Simulation summary

| Compound | Symmetry | System | Method | Remark | Result |
|---|---|---|---|---|---|
| InGa₂AsSb₂ | Pm | neutral point defect V_In (next to 1 As and 3 Sb), 24-atom supercell, elemental reference states | AM05 | doubtful: it includes the strain energy of another functional's geometry | formation energy 1.9 eV |
| Ta₃W₂Mo₂ | P-1 | (010) slab, 11.9 Å thick film | r2SCAN meta-GGA | - | electronic DOS in a window of about ±0.2 eV centered on the Fermi energy 0.763 states/eV per atom |
| CoNi2B | Cmcm | (110) surface, 7.8 Å film | HSE06 hybrid DFT | doubtful: it includes the strain energy of another functional's geometry | surface energy σ 2.4 J/m² |
| CsKPb₂Bi₂ | Cm | point defect As_Bi, 1/12 substitution | r2SCAN+rVV10 | - | electronic DOS in a window of about ±0.4 eV centered on the Fermi energy 0.096 states/eV per atom |